At the HSE06 level, RbAu2NbTe4 in P2, No. 3 (treated as non-magnetic) shows a computed minimum direct band gap of 1.28 eV and a D_calc of 6.02 g/cc.